Calculated properties

Within PBE+rVV10L, SnPbI$_4$ (P2/m) is found to have an effective mass of electrons of 0.31 m_0.
Within B3LYP, Hf$_2$ZrTiO$_8$ (Pm) is found to have a calculated E$_{gap}$ of 4.89 eV.
Within SCAN, In$_3$GaO$_6$ (R3) (-0.8% biaxial strain in the (0001) plane) (remark: doubtful) is found to have a hole effective mass m$_h$* harmonically averaged over directions of 1.605 m_0.
Within PBEsol, Pd$_3$Fe (C2/m) is found to have a theoretical density of 11.14 g cm⁻³, a ⟨d$_{NN}$⟩ of 2.649 Å, a lattice parameter a of 8.961 Å, a lattice parameter b of 2.722 Å, a c-axis length of 4.678 Å and a cell angle beta (conventional cell) of 101.4 degrees.
Within rVV10, AuInO2 (P4/mmm) is found to have a DOS within ~0.2 eV of E$_F$ of 0.494 states/eV per atom and a Fermi-surface average of v$_F$ of 2.513 10⁵ m/s.
Within PET-OMAD-S (machine-learned potential), HfPt$_3$Si$_4$ (Pm) is found to have a cell volume per atom of 15.7 Å³/atom.
Within r²SCAN, orthorhombic ZrPN3 (Amm2) is found to have a formation enthalpy of -1.03 eV/atom.
Within r²SCAN, SnSi$_7$C$_8$ (P3m1) (remark: doubtful: it includes the strain energy of another functional's geometry) is found to have a formation enthalpy of -0.14 eV/atom.